Computed values

With RPBE ΔSCF on r²SCAN+rVV10 geometries, we obtain for a surface Ta atom (bonded to 10 Ta, and to 6 C of the adsorbate; 0.2 Å above the adsorbate-free surface's top heavy atom) beside intact adsorbed aniline on bare (110)-oriented tantalum surface (0.81 nm⁻² coverage) (remark: its lab check passed, but had no case like this) a Ta 4f7/2 BE (vs. EF, one-point calibration to experiment) of 22.66 eV and a Ta 4f7/2 core-level shift with respect to the substrate line of 1.10 eV.